Computed values

Calculations on an atomically thin sheet of ScBi$_3$Sb$_4$Se$_4$Te$_8$ with PBE yield a mixing energy relative to isostructural BiSbSeTe$_2$ and ScSbSeTe$_2$ sheets of -7.004 meV atom⁻¹.